First-principles data

When the (110) surface of LaRhP (I41md) is calculated with r²SCAN+rVV10, the surface energy is 1.39 J/m2.

When the (111) surface plane of MgCu2 Laves phase is calculated with r2SCAN, the surface energy is 1.41 J/m2.

We ran r²SCAN+rVV10 on the (0001) surface plane of Pb2TeI2 (P-3m1, No. 164) and found that its surface energy is 0.10 J/m2.

When the (010) surface plane of BaLaAl intermetallic (Cmcm, No. 63) is calculated with PBE, the surface energy is 0.22 J/m2.

We ran r²SCAN+rVV10 on the (0001) surface plane of Ba2SbH (R-3m, No. 166) and found that its surface energy is 0.34 J/m2.

We ran PBE on the (101) surface plane of lithium strontium germanide (Li2SrGe) (Pmmn, No. 59) and found that its surface energy is 0.51 J/m2.

We ran r²SCAN+rVV10 on the (100) surface plane of LiCe2Os intermetallic (Fm-3m, No. 225) (another cut) and found that its surface energy is 1.13 J/m2.

We ran r²SCAN+rVV10 on the (01-12) surface plane of cadmium iodide (CdI2) (R-3m, No. 166) and found that its surface energy is 0.24 J/m2.

When the (101) surface of ZrIn3 (I4/mmm) is calculated with r²SCAN+rVV10, the surface energy is 1.30 J/m2.

We ran PBE on the (001) surface of CsRh2S2 (I4/mmm) and found that its surface energy is 0.24 J/m2.

We ran r²SCAN+rVV10 on the (221) surface plane of LaPt3 intermetallic (Pm-3m, No. 221) (another cut) and found that its surface energy is 1.75 J/m2.

We ran PBE on the (211) surface plane of yttrium hexaboride (YB6) (Pm-3m, No. 221) and found that its surface energy is 1.88 J/m2.

When the (110) surface of Sm2Ti2O7 (Fd-3m) is calculated with r2SCAN, the surface energy is 1.22 J/m2.

We ran r2SCAN on the (02-21) surface of Nd2MgTiO6 (R-3) and found that its surface energy is 1.46 J/m2.

We ran r2SCAN on the (103) surface of ThCr2Si2-type BaPd2As2 (I4/mmm) and found that its surface energy is 0.50 J/m2.

When the (110) surface plane of BaPb3 intermetallic (Pm-3m, No. 221) is calculated with PBE, the surface energy is 0.37 J/m2.

We ran r2SCAN on the (111) surface plane of B2 TiBe and found that its surface energy is 2.74 J/m2.

We ran r2SCAN on the (01-12) surface plane of lithium aluminum tantalum oxide (Li2Al3TaO8) (R-3m, No. 166) and found that its surface energy is 1.35 J/m2.

When the (11-20) surface plane of thallium(III) chloride (TlCl3) (P-62c, No. 190) is calculated with r²SCAN+rVV10, the surface energy is 0.29 J/m2.

When the (131) surface of BaPd2Si (Cmcm) is calculated with r2SCAN, the surface energy is 0.77 J/m2.

We ran r2SCAN on the (210) surface plane of B20 osmium monosilicide and found that its surface energy is 2.42 J/m2.

When the (01-12) surface of NaN3 (R-3m) is calculated with r²SCAN+rVV10, the surface energy is 0.22 J/m2.

When the (101) surface plane of calcium nickel platinum silicide (CaNiPtSi2) (I4mm, No. 107) (no spin) is calculated with r2SCAN, the surface energy is 1.37 J/m2.

We ran r2SCAN on the (001) surface plane of barium yttrium platinum oxide (BaY2PtO5) (P4/mbm, No. 127) and found that its surface energy is 1.58 J/m2.

When the (001) surface plane of silver lead selenide (AgPb3Se4) (I4/mcm, No. 140) is calculated with r²SCAN+rVV10, the surface energy is 0.39 J/m2.

We ran r²SCAN+rVV10 on the (021) surface of NbOCl3 (Cc) and found that its surface energy is 0.21 J/m2.

We ran r2SCAN on the (21-30) surface plane of Sm3Ni2RuAl3 intermetallic (P-62m, No. 189) (no spin) and found that its surface energy is 1.38 J/m2.

When the (211) surface plane of BaSn3 intermetallic (Pm-3m, No. 221) is calculated with PBE (remark: perhaps lowered by a distortion), the surface energy is 0.28 J/m2.

We ran r2SCAN on the (001) surface plane of barium rhenium phosphide (BaRe2P2) (I4/mmm, No. 139) (another cut) and found that its surface energy is 1.07 J/m2.

We ran PBE on the (103) surface plane of BaSc2Ga2 intermetallic (I4/mmm, No. 139) and found that its surface energy is 0.68 J/m2.

When the (11-21) surface of Cs2CaTe2 (P-3m1) is calculated with r²SCAN+rVV10 (remark: perhaps lowered by a distortion), the surface energy is 0.12 J/m2.

When the (10-1) surface plane of potassium thorium carbide (K2ThC6) (C2/c, No. 15) is calculated with r²SCAN+rVV10, the surface energy is 0.04 J/m2.